GFN1-xTB (tight binding) gives In3P2As in Cm a Debye temperature Θ_D from the average sound velocity of 234.3 K.

PBE+D3(BJ) predicts that Be2SbI in P3m1 (remark: doubtful: the gap is so narrow that the bands may be inverted) has a m_h* (harmonic average over directions) of 0.352 m_e.